DFT results

[PBEsol] YHfC4 in Pmmm, -0.5% biaxial strain in the (001) plane: longest Y–X distance (X = first-shell neighbor) = 2.914 Å, εzz (z normal to the (001) plane) = 0.145 %
[r2SCAN] YAl₃O₆ in C2/m, monoclinic, biaxially strained by -3.6% in the (001) plane: longest Y–X distance (X = first-shell neighbor) = 2.341 Å, εzz (z normal to the (001) plane) = 2.572 %